DFT results

formula  space group  theory  result
WTiO4  I-4m2  LDA  cell parameter a 3.881 Å; c-axis lattice parameter 8.437 Å; crystallographic density D_x 7.728 g/cm^3; mean NN distance 1.941 Å; closest atom–atom distance 1.941 Å
In2Al2As3Sb  R3m  PBEsol  cell parameter a 4.226 Å; c-axis lattice parameter 41.72 Å